Compound	System	Functional	Remark	Electron-impact ionization rate coefficient (Maxwellian electrons, kT = 2 eV) [m³/s]	Electron-impact ionization rate coefficient (Maxwellian electrons, kT = 3 eV) [m³/s]	Electron-impact ionization rate coefficient (Maxwellian electrons, kT = 5 eV) [m³/s]	Electron-impact ionization rate coefficient (Maxwellian electrons, kT = 10 eV) [m³/s]
gaseous Sn(OEt)4	name: tetraethoxotin	binary-encounter-Bethe (BEB) theory on Hartree-Fock orbitals with an ωB97M-V threshold	not checked against measurements	3.9e-16	3.8e-15	2.9e-14	1.8e-13
gaseous Nb(SiMe3)F4	name: tetrafluoro(trimethylsilyl)niobium	binary-encounter-Bethe (BEB) theory on G0W0 levels//ωB97X-D3(BJ)	not checked against measurements	3.2e-16	2.9e-15	2.2e-14	1.3e-13
gaseous GaH2(AsH3)	name: (arsine)dihydridogallium	binary-encounter-Bethe (BEB) theory on G0W0 levels//ωB97X-D3(BJ)	not checked against measurements	9.3e-16	4.7e-15	2.2e-14	8.9e-14
gaseous AsI2	name: arsenic diiodide	binary-encounter-Bethe (BEB) theory on G0W0 levels//ωB97X-D3(BJ)	not checked against measurements	1e-15	6.8e-15	3.6e-14	1.5e-13